Calculated properties

c-[CH(O)CHCHCHCH]* + O* → c-[CCHCH(O)CHCH]* + OH* on Ru(10-11) | r2SCAN+rVV10//rev-vdW-DF2 (remark: the same calculation in rev-vdW-DF2 missed its lab check) | activation energy relative to the separately adsorbed reactants: 1.62 eV
reaction (MeCp)* + O* → cyclo[C(CH2)CHCHCHCH]* + OH* on Ir(111) | optB88-vdW//rev-vdW-DF2 (remark: the same calculation in rev-vdW-DF2 missed its lab check; the barrier may be too low, as DFT didn't follow the whole path) | activation energy relative to the separately adsorbed reactants: 1.11 eV
MoO2(NH)Br2* + H* → MoO2(NH)Br* + HBr* on the Mo/N-terminated β-Mo2N(001) surface | RPBE//rev-vdW-DF2 (remark: close to its periodic image, so may depend on the cell's size; only an estimate, as no saddle converged) | activation energy relative to the separately adsorbed reactants: 1.92 eV
MoO2I2* + H* → MoO2I* + HI* on Mo(110) (10.7 H/nm² precoverage), A = 1.12 nm² | rev-vdW-DF2 (remark: this method missed its lab check on clean surfaces' barriers; it may split as it lands; only an estimate, as no saddle converged) | activation energy relative to the separately adsorbed reactants: 2.39 eV
surface reaction CH2CHCCH(ads) + O(ads) → CHCHCCH(ads) + OH(ads) on Rh(211) | RPBE//rev-vdW-DF2 | activation energy relative to the separately adsorbed reactants: 1.53 eV
surface reaction CH3C(CH3)N(ads) + O(ads) → CH3C(CH2)N(ads) + OH(ads) on Ni(111) | r2SCAN+rVV10//rev-vdW-DF2 (remark: the same calculation in rev-vdW-DF2 missed its lab check) | activation energy relative to the separately adsorbed reactants: 0.97 eV
the reaction W((CH3)3CN)2(N(CH3)2)2* + O* → W(CH3C(CH2)(CH3)N)((CH3)3CN)(N(CH3)2)2* + OH* on W(110) | r2SCAN+rVV10//rev-vdW-DF2 (remark: the same calculation in rev-vdW-DF2 missed its lab check) | activation energy relative to the separately adsorbed reactants: 1.54 eV
reaction MoOCl4* + Si* → MoOCl3* + SiCl* on Si-terminated hexagonal MoSi2(10-11) | RPBE//rev-vdW-DF2 | activation energy relative to the separately adsorbed reactants: 0.65 eV
the reaction Al(N(CH3)2)2* + Ti(CH3)Cl3* → Al(N(CH3)2)2Cl* + Ti(CH3)Cl2* on Al-terminated γ-TiAl(110) | RPBE//rev-vdW-DF2 (remark: close to its periodic image, so may depend on the cell's size; a lower minimum lies just before the saddle) | activation energy relative to the separately adsorbed reactants: 0.71 eV
surface reaction MoH2_ads + H_ads → MoH_ads + H2_ads on Si-terminated Mo3Si(110) | rev-vdW-DF2 (remark: this method missed its lab check) | activation energy relative to the separately adsorbed reactants: 0.21 eV
Langmuir–Hinshelwood step H2O* + O* → 2 OH* on the Al termination of Al3Ta(110) | RPBE//rev-vdW-DF2 | activation energy relative to the separately adsorbed reactants: 0.31 eV
surface reaction Ti(CH3)2Cl2_ads + H_ads → Ti(CH3)Cl2_ads + CH4_ads on Al-terminated Al3Ti(110) | rev-vdW-DF2 (remark: this method missed its lab check) | activation energy relative to the separately adsorbed reactants: 0.97 eV
reaction of adsorbed TaNCl2 with adsorbed H to form adsorbed TaNCl and HCl on the N-terminated (10-11) surface of ε-TaN | r2SCAN+rVV10//rev-vdW-DF2 (remark: the same calculation in rev-vdW-DF2 missed its lab check; only an estimate, as no saddle converged; a reactant or product has no intact minimum) | activation energy relative to the separately adsorbed reactants: 4.19 eV
surface reaction RuCl2(CO)3_ads + H_ads → RuCl(CO)3_ads + HCl_ads on Al-terminated RuAl(100) | r2SCAN+rVV10//rev-vdW-DF2 (remark: the same calculation in rev-vdW-DF2 missed its lab check; only an estimate, as no saddle converged) | activation energy relative to the separately adsorbed reactants: 1.88 eV
surface step Al(C2H5)3* + ScI3* → Al(C2H5)3I* + ScI2* on the Al/Sc-terminated (111) face of Al3Sc | RPBE//rev-vdW-DF2 | activation energy relative to the separately adsorbed reactants: 1.15 eV